formula; symmetry; method; remark; E_f [eV per atom]; measured
Hf2CN4; P-3m1; RPA@r²SCAN; -; -1.12; -
tetragonal Ag1 Ca1 Cd1 La1; P4mm, #99; DFT (PBEsol); -; -0.30; -
orthorhombic Hf1 O3 Pb1; Ima2, #46; DFT (PBEsol); -; -2.60; -
tetragonal Al2 N3 Sc1; I-4m2, #119; DFT (PBEsol); -; -1.50; -
MgCu2SiTe4; I-42m; optB88-vdW; -; -0.19; -
trigonal Cd1 Pb2 Se2 Te1; P3m1, #156; HSE06 hybrid DFT; -; -0.54; -
rhombohedral ordered Mg₀.₅Cd₀.₅O; R3m, #160; r2SCAN meta-GGA; -; -1.99; -
rhombohedral Al2 B1 Ga1 Sb4; R3m, #160; r²SCAN+SOC; -; 0.02; -
tetragonal O1 S1 Zn2; I-42d, #122; HSE06 hybrid DFT; -; -1.19; -
tetragonal ordered GaP₀.₂₅As₀.₂₅Sb₀.₅; I-4, #82; r2SCAN meta-GGA; -; -0.34; -
orthorhombic ordered Ta₀.₅Nb₀.₅Pd₂; Pmmm, #47; r²SCAN+SOC; -; -0.45; -
cubic Mg1 N1 V3; Pm-3m, #221; SevenNet-0 (machine-learned potential); -; -0.52; -
W3MoSe4Te4; Pmm2; r²SCAN+rVV10; -; -0.38; -
orthorhombic Ag2 Hf1 Se3; Imm2, #44; TPSS; doubtful: it includes the strain energy of another functional's geometry; -0.52; -
orthorhombic Au3 Si1 Sr2; Pmm2, #25; r2SCAN meta-GGA; -; -0.73; -
beta-ZrSi; Cmcm, #63; optPBE-vdW; -; -0.87; ZrSi (FeB type, Pnma): formation enthalpy = -37 kcal/mol (298 K)
tetragonal C1 Li1 Ni1 Rh2; P4/mmm, #123; DFT (PBEsol); -; -0.07; -
rhombohedral ordered In₀.₆Al₀.₄As₀.₆Sb₀.₄; R3m, #160; HSE06 hybrid DFT; -; -0.33; -
rhombohedral Na1 Se1 Te1 Y1; R3m, #160; MS2; -; -1.62; -
orthorhombic Al1 Cu1 Mo1; Imma, #74; DFT-LDA; doubtful: it includes the strain energy of another functional's geometry; -0.18; -
rhombohedral Nb2 Ta3 V1; R-3m, #166; DFT (PBEsol); -; 0.12; -
rhombohedral As2 Hg1 K2 Na2; R-3m, #166; mBEEF; -; -0.52; -
rhombohedral As1 H1 Si1; R3m, #160; PET-OMAD-S+D3(BJ) (machine-learned potential); doubtful: it relaxed to a cell whose proportions differ from the given one's by over 8%; 0.03; -
rhombohedral ordered Hg₀.₇₅Zn₀.₂₅Se₀.₇₅Te₀.₂₅; R3m, #160; DFT-LDA; doubtful: it includes the strain energy of another functional's geometry; -0.24; -
monoclinic Hf1 Pt1 S8 Ti2; C2/m, #12; r2SCAN meta-GGA; -; -1.26; -
Sc4Se3SCl4; Fmm2; PET-OMat-S+D3(BJ) (machine-learned potential); -; -2.06; -
C15b Laves phase CaMgNi₄; -; LAK; -; -0.05; -
TiGa2Al3; P-4m2; r²SCAN+SOC; -; -0.24; -
cubic F6 Lu1 Zr1; Fm-3m, #225; SCAN; doubtful: it includes the strain energy of another functional's geometry; -3.90; -
tetragonal Al1 Cu1 I4; I-4, #82; HSE06 hybrid DFT; -; -0.77; -
monoclinic ordered In₀.₂₅Ga₀.₇₅Te₀.₂₅Se₀.₇₅; Cm, #8; rVV10; -; -0.45; -
rhombohedral ordered AlP₀.₆As₀.₂Sb₀.₂; R3m, #160; HSE06 hybrid DFT; -; -0.57; -